First-principles data

| formula | symmetry | theory | n(589 nm) at 4° from the a axis | n(589 nm) nearly ⊥ ab | n_b(589 nm) |
|---|---|---|---|---|---|
| monoclinic AgMo2O2(PO4)(P2O7) | P21/c | r2SCAN+U shifted to the HSE06 gap | 1.86 | 1.96 | 1.97 |